{"formula": "SrSnTi2S6", "sg": "P4/mmm", "xc": "DFT (PBE)", "ρ_calc [g/cm³]": 3.798, "average distance from each atom to its closest neighbor [Å]": 2.575, "lattice parameter a [Å]": 4.763, "lattice parameter c [Å]": 9.526, "average distance from the S site to its 2 nearest neighbors [Å]": 2.382}
{"formula": "Bi2CdO6", "sg": "C2/m", "xc": "DFT (PBEsol)", "ρ_calc [g/cm³]": 7.733, "average distance from each atom to its closest neighbor [Å]": 2.083, "lattice parameter a [Å]": 10.73, "b-axis lattice constant [Å]": 4.074, "lattice parameter c [Å]": 7.150, "angle between the a and c axes of the conventional cell [deg]": 120.6}
{"formula": "GaAgSeTe", "sg": "Fmmm", "xc": "DFT (PBE)", "ρ_calc [g/cm³]": 6.423, "average distance from each atom to its closest neighbor [Å]": 2.676, "lattice parameter a [Å]": 6.458, "b-axis lattice constant [Å]": 10.10, "lattice parameter c [Å]": 12.18, "average distance from the Ag site to its 10 nearest neighbors [Å]": 3.302}
{"formula": "cubic ZrN", "case": "[110] axis strained uniaxially by +2%", "measured": "unstrained ZrN (fcc, Fm-3m): density 7.32 g/cm³", "xc": "DFT (PBEsol)", "ρ_calc [g/cm³]": 7.386, "average distance from each atom to its closest neighbor [Å]": 2.267, "shortest N nearest-neighbour distance [Å]": 2.267, "maximum first-shell bond length around nitrogen [Å]": 2.285, "strain averaged over the two transverse directions [%]": -0.570}
{"formula": "SnMgSeTe", "sg": "P4/mmm", "xc": "DFT (PBE)", "ρ_calc [g/cm³]": 5.310, "average distance from each atom to its closest neighbor [Å]": 2.985, "lattice parameter a [Å]": 4.221, "lattice parameter c [Å]": 6.135, "average distance from the Mg site to its 6 nearest neighbors [Å]": 3.012}
{"formula": "RuCu", "sg": "R-3m", "xc": "DFT (PBEsol)", "ρ_calc [g/cm³]": 10.83, "average distance from each atom to its closest neighbor [Å]": 2.612, "lattice parameter a [Å]": 2.612, "lattice parameter c [Å]": 12.81, "average distance from the Ru site to its 12 nearest neighbors [Å]": 2.613}
{"formula": "CdHg4ZnSe6", "sg": "Cm", "xc": "DFT (PBEsol)", "ρ_calc [g/cm³]": 7.313, "average distance from each atom to its closest neighbor [Å]": 2.560, "lattice parameter a [Å]": 7.394, "b-axis lattice constant [Å]": 12.80, "lattice parameter c [Å]": 7.399, "angle between the a and c axes of the conventional cell [deg]": 109.4}
{"formula": "Hg4S3Te", "sg": "P3m1", "xc": "DFT (PBEsol)", "ρ_calc [g/cm³]": 7.701, "average distance from each atom to its closest neighbor [Å]": 2.581, "lattice parameter a [Å]": 4.266, "lattice parameter c [Å]": 14.04, "average distance from the Hg site to its 4 nearest neighbors [Å]": 2.624}